{"formula": "Na2AgCl3", "sg": "I4/mmm", "xc": "r2SCAN", "ε∞ (isotropic average)": 3.041, "mean long-wavelength refractive index": 1.744, "refractive index difference ne − no": -0.043}